Computed values

substrate-free HfO2 film 6 cation layers thick, cut parallel to the (100) plane of the monoclinic P21/c crystal, HF adsorbed on both faces, 2 per 27 Å² on each by HSE06 on r2SCAN+rVV10 geometries (remark: not checked against measurements; sensitive to the arrangement of H) -> magnitude of the difference between its faces' vacuum levels 0.00 eV, change in ionisation energy from the bare film (from the bulk band edge, mean of both faces) 0.11 eV